Simulation summary

α-quartz silicon(IV) oxide (P3221), Ir_{Si}, net spin 0 μB at charge +1 and 1 μB at charge 0, in a metastable form at charge 0
functional: DD-r2SCAN
remark: a lower electronic state was found; such values missed their lab check
photon energy of vertical emission on electron capture at charge +1, if radiative: 5.11 eV
vertical excitation energy from the defect level to the CBM, initial charge state 0: 8.18 eV
photon energy of vertical emission on hole capture at charge 0, if radiative: 2.40 eV
E_opt (vertical), hole photoionization to the valence band from charge +1: 5.47 eV

amorphous InGaZnO4 of low density (5.24 g/cm³), In atom (bonded to 5 O; 2.55 Å from the defect) at an O vacancy holding two H (charge +2; as one H on metal and a hydroxyl; the missing O was bonded to 2 Ga and 1 Zn; nearest metals Ga at 1.8 Å, Zn at 2.0 Å, Ga at 2.7 Å, Zn at 3.1 Å and Zn at 3.6 Å)
functional: LAK on r2SCAN geometries
remark: such values missed their lab check, which had only other elements; a learned potential made the glass
¹¹⁵In NMR quadrupolar coupling parameter C_Q: 270 MHz